{"formula": "a-In–Ga–Zn–O with cation ratio In:Ga:Zn = 3:1:1", "case": "In atom (bonded to 4 O; to 5 O without the defect; 2.55 Å from the defect) at an O vacancy (charge 0; the missing O was bonded to 2 In and 2 Zn; nearest metals Zn at 1.6 Å, Zn at 1.8 Å, In at 1.8 Å, In at 2.5 Å and Zn at 3.7 Å)", "xc": "HSE06 on r²SCAN geometries", "remark": "such values missed their lab check, which had only other elements; a learned potential made the glass", "¹¹⁵In NQCC (C_Q) [MHz]": 264}
{"formula": "a-In–Ga–Zn–O with cation ratio In:Ga:Zn = 2:1:2", "case": "In atom (bonded to 6 O at 2.05 to 2.42 Å), defect-free quenched configuration #7", "xc": "LAK on r²SCAN geometries", "remark": "such values missed their lab check, which had only other elements; a learned potential made the glass", "¹¹⁵In NQCC (C_Q) [MHz]": -161}
{"formula": "a-In–Ga–Zn–O with cation ratio In:Ga:Zn = 5:1:6", "case": "In atom (bonded to 6 O; 2.81 Å from the defect) at interstitial H (charge -1; as H on metal; nearest metals In at 1.8 Å, In at 1.9 Å, In at 2.8 Å, Ga at 3.1 Å and In at 3.5 Å)", "xc": "LAK on r²SCAN geometries", "remark": "such values missed their lab check, which had only other elements; a learned potential made the glass; usually not the lowest form at this charge; includes a lasting rearrangement of the glass", "¹¹⁵In NQCC (C_Q) [MHz]": -111}
{"formula": "amorphous In-Zn oxide (In:Zn = 2:1)", "case": "In atom (with a share of the trapped electrons; neighbours O at 2.12, 2.12 and 2.18 Å; nearest metal In at 2.85 Å; 3.11 Å from the defect) at interstitial H (charge -1; as a hydroxyl; nearest metals Zn at 2.4 Å, In at 2.5 Å, Zn at 2.6 Å, In at 2.8 Å and In at 3.1 Å)", "xc": "HSE06 on r²SCAN geometries", "remark": "such values missed their lab check, which had only other elements; a learned potential made the glass; metals trap two of the electrons, and in HSE06 such forms are almost never as stable as charge +1; includes a lasting rearrangement of the glass", "¹¹⁵In NQCC (C_Q) [MHz]": 267, "EFG tensor asymmetry": 0.47}
{"formula": "amorphous ternary oxide containing indium and gallium in a mole ratio of 2 to 1", "case": "In atom (bonded to 5 O; 3.76 Å from the defect) at interstitial H (charge -1; as H on metal; nearest metals In at 1.8 Å, Ga at 2.5 Å, Ga at 2.8 Å, Ga at 2.9 Å and Ga at 3.0 Å)", "xc": "LAK on r²SCAN geometries", "remark": "such values missed their lab check, which had only other elements; a learned potential made the glass; usually not the lowest form at this charge; includes a lasting rearrangement of the glass", "¹¹⁵In NQCC (C_Q) [MHz]": 185}
{"formula": "amorphous In-Ga-Zn oxide (In:Ga:Zn = 2:1:3)", "case": "In atom (bonded to 6 O; to 5 O without the defect; 3.79 Å from the defect) at interstitial H (charge -1; as a hydroxyl; nearest metals Zn at 2.4 Å, Ga at 2.5 Å, Ga at 2.5 Å, Ga at 2.6 Å and Zn at 3.3 Å)", "xc": "r2SCAN meta-GGA", "remark": "such values missed their lab check, which had only other elements; a learned potential made the glass; metals trap two of the electrons, and in HSE06 such forms are almost never as stable as charge +1; includes a lasting rearrangement of the glass", "¹¹⁵In NQCC (C_Q) [MHz]": 206, "EFG tensor asymmetry": 0.26}
{"formula": "amorphous ternary oxide containing indium and zinc in a mole ratio of 1 to 1", "case": "In atom (bonded to 5 O; 3.79 Å from the defect) at an O vacancy holding one H (charge -1; as H on metal; the missing O was bonded to 1 In and 2 Zn; nearest metals Zn at 1.7 Å, Zn at 1.9 Å, In at 2.1 Å, Zn at 3.3 Å and Zn at 3.5 Å)", "xc": "HSE06 on r²SCAN geometries", "remark": "such values missed their lab check, which had only other elements; a learned potential made the glass; it may ionize in a larger cell; metals trap two of the electrons, and in HSE06 such forms are almost never as stable as charge +1", "¹¹⁵In NQCC (C_Q) [MHz]": -157}
{"formula": "a-In–Ga–Zn–O with cation ratio In:Ga:Zn = 4:1:1", "case": "In atom (bonded to 6 O at 2.08 to 2.45 Å), defect-free quenched configuration #7", "xc": "LAK on r²SCAN geometries", "remark": "such values missed their lab check, which had only other elements; a learned potential made the glass", "¹¹⁵In NQCC (C_Q) [MHz]": -212}
{"formula": "a-In–Ga–Zn–O with cation ratio In:Ga:Zn = 1:3:6", "case": "In atom (bonded to 4 O at 2.01 to 2.11 Å), defect-free quenched configuration #7", "xc": "r²SCAN with semicore states", "remark": "such values missed their lab check, which had only other elements; a learned potential made the glass", "¹¹⁵In NQCC (C_Q) [MHz]": -295}
{"formula": "amorphous In-Zn oxide (In:Zn = 1:2)", "case": "In atom (bonded to 5 O; 3.57 Å from the defect) at interstitial H (charge -1; as H on metal; nearest metals In at 1.9 Å, In at 2.0 Å, Zn at 2.8 Å, In at 2.9 Å and Zn at 3.1 Å)", "xc": "r2SCAN meta-GGA", "remark": "such values missed their lab check, which had only other elements; a learned potential made the glass; usually not the lowest form at this charge", "¹¹⁵In NQCC (C_Q) [MHz]": 180, "EFG tensor asymmetry": 0.52}
{"formula": "amorphous In-Zn oxide (In:Zn = 1:3)", "case": "In atom (bonded to 6 O; 2.76 Å from the defect) at interstitial H (charge +1; as a hydroxyl; nearest metals Zn at 2.3 Å, Zn at 2.5 Å, In at 2.8 Å, In at 2.8 Å and In at 3.0 Å)", "xc": "LAK on r²SCAN geometries", "remark": "such values missed their lab check, which had only other elements; a learned potential made the glass; includes a lasting rearrangement of the glass", "¹¹⁵In NQCC (C_Q) [MHz]": 30}
{"formula": "a-In–Ga–Zn–O with cation ratio In:Ga:Zn = 2:3:1", "case": "In atom (with a share of the trapped electrons; neighbours O at 2.14, 2.15 and 2.17 Å; nearest metal Ga at 2.69 Å; 1.69 Å from the defect) at an O vacancy (charge 0; the missing O was bonded to 1 In and 2 Ga; nearest metals Ga at 1.6 Å, In at 1.7 Å, Ga at 2.8 Å, Ga at 3.2 Å and Ga at 3.6 Å)", "xc": "r2SCAN meta-GGA", "remark": "such values missed their lab check, which had only other elements; a learned potential made the glass; includes a lasting rearrangement of the glass", "¹¹⁵In NQCC (C_Q) [MHz]": -333, "EFG tensor asymmetry": 0.23}
{"formula": "amorphous In-Ga oxide (In:Ga = 3:1)", "case": "In atom (bonded to 7 O; to 6 O without the defect; 2.82 Å from the defect) at interstitial H (charge -1; as a hydroxyl; nearest metals In at 2.5 Å, In at 2.5 Å, In at 2.6 Å, In at 2.8 Å and In at 3.2 Å)", "xc": "HSE06 on r²SCAN geometries", "remark": "such values missed their lab check, which had only other elements; a learned potential made the glass; metals trap two of the electrons, and in HSE06 such forms are almost never as stable as charge +1; includes a lasting rearrangement of the glass; the sign means little, as η is near 1", "¹¹⁵In NQCC (C_Q) [MHz]": 124}
{"formula": "amorphous In-Ga-Zn oxide (In:Ga:Zn = 3:2:1)", "case": "In atom (bonded to 6 O; 3.70 Å from the defect) at an O vacancy holding two H (charge 0; as two H on metals; the missing O was bonded to 1 In, 1 Ga and 1 Zn; nearest metals Ga at 1.8 Å, Zn at 1.9 Å, In at 2.2 Å, Ga at 3.2 Å and Ga at 3.5 Å)", "xc": "HSE06 on r²SCAN geometries", "remark": "such values missed their lab check, which had only other elements; a learned potential made the glass; the sign means little, as η is near 1", "¹¹⁵In NQCC (C_Q) [MHz]": 245}
{"formula": "amorphous ternary oxide containing indium and gallium in a mole ratio of 1 to 2", "case": "In atom (bonded to 5 O at 2.06 to 2.21 Å), defect-free quenched configuration #3", "xc": "LAK on r²SCAN geometries", "remark": "such values missed their lab check, which had only other elements; a learned potential made the glass", "¹¹⁵In NQCC (C_Q) [MHz]": -118}
{"formula": "amorphous In-Ga-Zn oxide (In:Ga:Zn = 5:1:3)", "case": "In atom (bonded to 5 O at 2.08 to 2.21 Å), defect-free, quenched sample 6", "xc": "r²SCAN with semicore states", "remark": "such values missed their lab check, which had only other elements; a learned potential made the glass", "¹¹⁵In NQCC (C_Q) [MHz]": 321}
{"formula": "amorphous In-Zn oxide (In:Zn = 5:1)", "case": "In atom (bonded to 6 O at 2.08 to 2.40 Å), defect-free, quenched sample 3", "xc": "LAK on r²SCAN geometries", "remark": "such values missed their lab check, which had only other elements; a learned potential made the glass", "¹¹⁵In NQCC (C_Q) [MHz]": -267}
{"formula": "amorphous ternary oxide containing indium and gallium in a mole ratio of 1 to 1", "case": "In atom (neighbours O at 2.07, 2.08, 2.09 and 2.31 Å; H at 1.83 Å; nearest metal In at 3.28 Å; 1.83 Å from the defect) at an O vacancy holding one H (charge -1; as H on metal; the missing O was bonded to 3 In and 1 Ga; nearest metals Ga at 1.7 Å, In at 2.0 Å, In at 2.4 Å, In at 2.7 Å and In at 2.9 Å)", "xc": "r2SCAN meta-GGA", "remark": "such values missed their lab check, which had only other elements; a learned potential made the glass; the structure isn't a minimum in HSE06; it may ionize in a larger cell; metals trap two of the electrons, and in HSE06 such forms are almost never as stable as charge +1", "¹¹⁵In NQCC (C_Q) [MHz]": -192, "EFG tensor asymmetry": 0.87}
{"formula": "a-In–Ga–Zn–O with cation ratio In:Ga:Zn = 1:1:4", "case": "In atom (bonded to 6 O; 3.85 Å from the defect) at an O vacancy with one H 3.0 Å away (charge -1; as H on metal; the missing O was bonded to 1 In and 2 Zn; the metals nearest to the vacant site are In at 1.5 Å, Zn at 1.7 Å, Zn at 2.6 Å, Ga at 3.1 Å and Zn at 3.1 Å)", "xc": "LAK on r²SCAN geometries", "remark": "such values missed their lab check, which had only other elements; a learned potential made the glass; metals trap two of the electrons, and in HSE06 such forms are almost never as stable as charge +1", "¹¹⁵In NQCC (C_Q) [MHz]": 234}
{"formula": "amorphous In-Ga-Zn oxide (In:Ga:Zn = 10:1:1)", "case": "In atom (bonded to 5 O at 2.06 to 2.31 Å), defect-free, quenched sample 7", "xc": "LAK on r²SCAN geometries", "remark": "such values missed their lab check, which had only other elements; a learned potential made the glass; the sign means little, as η is near 1", "¹¹⁵In NQCC (C_Q) [MHz]": 132}
{"formula": "a-In–Ga–Zn–O with cation ratio In:Ga:Zn = 1:4:1", "case": "In atom (bonded to 5 O and 1 H; to 6 O without the defect; 2.17 Å from the defect) at an O vacancy holding two H (charge 0; as two H on metals; the missing O was bonded to 1 In, 1 Ga and 2 Zn; nearest metals Zn at 1.9 Å, Zn at 2.0 Å, In at 2.2 Å, Ga at 2.3 Å and Ga at 3.6 Å)", "xc": "LAK on r²SCAN geometries", "remark": "such values missed their lab check, which had only other elements; a learned potential made the glass; includes a lasting rearrangement of the glass", "¹¹⁵In NQCC (C_Q) [MHz]": 334}
{"formula": "In2O3 with an amorphous structure", "case": "In atom (bonded to 6 O at 2.04 to 2.53 Å), defect-free quenched configuration #6", "xc": "LAK on r²SCAN geometries", "remark": "such values missed their lab check, which had only other elements; a learned potential made the glass; the sign means little, as η is near 1", "¹¹⁵In NQCC (C_Q) [MHz]": 209}
{"formula": "amorphous ternary oxide containing indium and gallium in a mole ratio of 1 to 5", "case": "In atom (bonded to 5 O; 3.54 Å from the defect) at interstitial H (charge -1; as a hydroxyl; nearest metals Ga at 2.3 Å, Ga at 2.7 Å, Ga at 2.7 Å, Ga at 2.7 Å and In at 2.8 Å)", "xc": "LAK on r²SCAN geometries", "remark": "such values missed their lab check, which had only other elements; a learned potential made the glass; metals trap two of the electrons, and in HSE06 such forms are almost never as stable as charge +1; includes a lasting rearrangement of the glass", "¹¹⁵In NQCC (C_Q) [MHz]": -201}
{"formula": "a-In–Ga–Zn–O with cation ratio In:Ga:Zn = 1:2:1", "case": "In atom (bonded to 6 O; 2.67 Å from the defect) at interstitial H (charge +1; as a hydroxyl; nearest metals Zn at 2.4 Å, Ga at 2.5 Å, In at 2.7 Å, Zn at 2.8 Å and Zn at 2.9 Å)", "xc": "r2SCAN meta-GGA", "remark": "such values missed their lab check, which had only other elements; a learned potential made the glass", "¹¹⁵In NQCC (C_Q) [MHz]": -171, "EFG tensor asymmetry": 0.30}
{"formula": "amorphous ternary oxide containing indium and zinc in a mole ratio of 1 to 5", "case": "In atom (bonded to 6 O; 3.98 Å from the defect) at an O vacancy (charge +2; the missing O was bonded to 4 Zn; nearest metals Zn at 1.9 Å, Zn at 1.9 Å, Zn at 2.1 Å, Zn at 2.3 Å and Zn at 3.4 Å)", "xc": "HSE06 on r²SCAN geometries", "remark": "such values missed their lab check, which had only other elements; a learned potential made the glass; includes a lasting rearrangement of the glass; the sign means little, as η is near 1", "¹¹⁵In NQCC (C_Q) [MHz]": -74}
{"formula": "InGaZnO4 with an amorphous structure", "case": "In atom (bonded to 5 O; 3.35 Å from the defect) at an O vacancy holding one H (charge -1; as H on metal; the missing O was bonded to 1 Ga and 3 Zn; nearest metals Zn at 1.6 Å, Zn at 1.8 Å, Ga at 1.9 Å, Zn at 2.0 Å and In at 3.4 Å)", "xc": "LAK on r²SCAN geometries", "remark": "such values missed their lab check, which had only other elements; a learned potential made the glass; metals trap two of the electrons, and in HSE06 such forms are almost never as stable as charge +1", "¹¹⁵In NQCC (C_Q) [MHz]": -125}